HSE06 predicts that HfO2 in the monoclinic P21/c phase, V substituting on 3.12% of cation sites and N on 1.56% of anion sites (zero external stress, random alloy modelled by one Hf31VO63N SQS) has a tr(ε^S)/3 (static, relative) of 17.5, a lowest principal static κ at fixed strain of 15.1, a middle principal static relative permittivity at fixed strain of 18.3 and a largest eigenvalue of the static dielectric tensor at fixed strain of 19.2. r²SCAN predicts that tetragonal (P42/nmc) Hf0.5Zr0.5O2 with S on 3.12% of the anion sites (zero external stress, random alloy modelled by one Hf16Zr16O62S2 SQS) (remark: the same calculation in r2SCAN+rVV10 missed its lab check; the tetragonal cell is distorted, and is tetragonal only on average; the cell is held, and may deform if free; functionals disagree widely) has a tr(ε^S)/3 (static, relative) of 35.0, a lowest principal static κ at fixed strain of 19.6, a middle principal static relative permittivity at fixed strain of 41.0 and a largest eigenvalue of the static dielectric tensor at fixed strain of 44.4. HSE06 predicts that Ta/N co-substituted tetragonal HfO2 of space group P42/nmc, with Ta on 3.12% of cation sites and N on 1.56% of anion sites (zero external stress, random alloy modelled by one Hf31TaO63N SQS) (remark: the same calculation in r2SCAN+rVV10 missed its lab check; the tetragonal cell is distorted, and is tetragonal only on average; the cell is held, and may deform if free; functionals disagree widely) has a tr(ε^S)/3 (static, relative) of 26.4, a lowest principal static κ at fixed strain of 17.3, a middle principal static relative permittivity at fixed strain of 23.0 and a largest eigenvalue of the static dielectric tensor at fixed strain of 38.7. r2SCAN+rVV10 predicts that tetragonal (P42/nmc) Hf0.5Zr0.5O2:Ba with Ba at a cation-site fraction of 3.12% and compensating V_O at an O-site fraction of 1.56% (ε_xx = ε_yy = -3% referred to the polar phase's (001) plane, this phase's own lowest-energy orientation, one SQS realization, Zr16Hf15BaO63) (remark: this method missed its lab check; the tetragonal cell is distorted, and is tetragonal only on average) has a tr(ε^S)/3 (static, relative) of 27.7, a static ε_r normal to the film (constant strain, C_4 axis along the film normal) of 19.6, a lowest principal static κ at fixed strain of 19.6, a middle principal static relative permittivity at fixed strain of 30.3 and a largest eigenvalue of the static dielectric tensor at fixed strain of 33.1. LDA gives a (111)-oriented SrTiO3/CaZrO3 perovskite superlattice (3 and 1 cation planes in turn, stress-free, space group R3, pseudocubic axes a ≤ b ≤ c, single domain at 0 K and fixed strain) (remark: the same calculation in r2SCAN+rVV10 missed its lab check; the cell is polar, so this may be a frozen ferroelectric's response; omits the quantum motion that keeps real SrTiO3 non-polar) a mean static dielectric constant ε_0 of 62.7, a static dielectric constant perpendicular to the layers of 61.5, a static κ along the a axis of 62.3, a static κ along the b axis of 62.5 and an ε_c(0) of 63.1. r2SCAN+rVV10 predicts that ZrO2:Ga,Ta (6.25 and 6.25 cat%, respectively) in the monoclinic P21/c phase (zero external stress, random alloy modelled by one Zr28Ga2Ta2O64 SQS) has a tr(ε^S)/3 (static, relative) of 20.2, a lowest principal static κ at fixed strain of 16.6, a middle principal static relative permittivity at fixed strain of 21.2 and a largest eigenvalue of the static dielectric tensor at fixed strain of 22.8. LDA predicts that polar o-HfO2 with 6.25% of the cations replaced by Nd and 1.56% of the O sites left vacant as compensation ((001) film, -2% epitaxial strain, one Hf30Nd2O63 SQS supercell) (remark: not checked against measurements) has a tr(ε^S)/3 (static, relative) of 20.8, an ε_zz^S (static, z along the film normal) of 22.3, a mean high-frequency relative permittivity of 5.15, a static relative permittivity ε_r along the long axis a at constant strain of 18.2, a static dielectric tensor component ε_22 at constant strain of 21.8 and a low-frequency dielectric constant along [001], the polar axis, at constant strain of 22.3. r²SCAN predicts that polar o-ZrO2 with 3.12% of the cations replaced by Ba and 1.56% of the O sites left vacant as compensation ((111) film, -2% epitaxial strain, one Zr31BaO63 SQS supercell) (remark: not checked against measurements) has a tr(ε^S)/3 (static, relative) of 25.0, an ε_zz^S (static, z along the film normal) of 26.6, a mean high-frequency relative permittivity of 5.02, a static relative permittivity ε_r along the long axis a at constant strain of 21.4, a static dielectric tensor component ε_22 at constant strain of 25.4 and a low-frequency dielectric constant along [001], the polar axis, at constant strain of 28.3.